Computed values

PBEsol on HSE06 geometries gives a substitutional Sn impurity at the In site next to a substitutional Zn impurity at the In site in cubic In$_2$O$_3$ (charge +1, spin 1/2, on the In site with 6 O at a mean 2.19 Å and the In site with 6 O at a mean 2.19 Å, about C1 symmetry, nucleus: In with 6 O at 2.15 to 2.27 Å, 2.27 Å from the atom with the most spin) (remark: a lower, rearranged state exists) a quadrupole coupling eQVzz/h of ¹¹⁵In of 155 MHz and a net spin on the atom (in its Voronoi cell) of -0.004 electrons.